Simulation summary

| crystal | symmetry | system | theory | remark | result |
|---|---|---|---|---|---|
| Zr2Ni7 | C2/m | (001) surface, 17.9 Å film | DFT (r2SCAN) | - | mean distance to the closest neighbouring atom 2.446 Å; vertical distance between the film's topmost and bottommost nuclei 16.03 Å; shortest interatomic distance 2.324 Å |
| (112̄0)-oriented SnLiBr₃ surface | R3c, #161 | film thickness 7.2 Å | DFT (PBEsol) | - | mean distance to the closest neighbouring atom 2.573 Å; vertical distance between the film's topmost and bottommost nuclei 6.118 Å; shortest interatomic distance 2.530 Å |
| InAlPAs | Pmn21 | (100) surface, 4.1 Å film | DFT (r2SCAN) | - | mean distance to the closest neighbouring atom 2.377 Å; vertical distance between the film's topmost and bottommost nuclei 2.545 Å; shortest interatomic distance 2.319 Å |
| (100)-oriented CuKFCl₂ surface | I4/mcm, #140 | film thickness 3.5 Å | DFT (r2SCAN) | - | mean distance to the closest neighbouring atom 2.258 Å; vertical distance between the film's topmost and bottommost nuclei 2.742 Å; shortest interatomic distance 1.940 Å |
| Al₃Sc₂Ge₂ | - | (100) surface slab, ~10 Å thick, indexed on the ordered crystal's axes, outermost Al replaced by In | DFT (PBEsol) | - | mean distance to the closest neighbouring atom 2.675 Å; thickness between the outermost atoms 9.137 Å; substituent–host NN distance in the slab 2.822 Å |
| MoNi5 | P-62m | (10-10) surface, 7.5 Å film | DFT (r2SCAN) | - | mean distance to the closest neighbouring atom 2.425 Å; vertical distance between the film's topmost and bottommost nuclei 6.222 Å; shortest interatomic distance 2.381 Å |
| (001)-oriented CdTl₂GeSe₄ surface | I4̄2m, #121 | film thickness 16.7 Å | DFT (r2SCAN) | - | mean distance to the closest neighbouring atom 2.641 Å; vertical distance between the film's topmost and bottommost nuclei 16.42 Å; shortest interatomic distance 2.332 Å |
| Au2Al | I41/amd | (001) surface, 11.4 Å film | DFT (r2SCAN) | - | mean distance to the closest neighbouring atom 2.653 Å; vertical distance between the film's topmost and bottommost nuclei 8.874 Å; shortest interatomic distance 2.644 Å |
| CeRuSn | C2/m | (010) surface, 9.5 Å film | DFT (r2SCAN) | - | mean distance to the closest neighbouring atom 2.377 Å; vertical distance between the film's topmost and bottommost nuclei 7.500 Å; shortest interatomic distance 2.177 Å |
| (110)-oriented NiCo₂B surface | I4̄, #82 | film thickness 11.8 Å | DFT (r2SCAN) | doubtful: the cells may differ in a second way, such as a distortion that only some of them made, so their differences needn't come from the stated change | mean distance to the closest neighbouring atom 2.071 Å |
| Sc5Cu4Al | P4/mmm | (110) surface, 9.1 Å film | DFT (r2SCAN) | - | mean distance to the closest neighbouring atom 2.669 Å; vertical distance between the film's topmost and bottommost nuclei 7.123 Å; shortest interatomic distance 2.615 Å |
| 1T'-WTe2 | P21/m | sheet, 2 layers | r2SCAN+D3(BJ) | - | mean distance to the closest neighbouring atom 2.742 Å; thickness between the outermost atoms 11.29 Å; mean layer spacing 7.147 Å |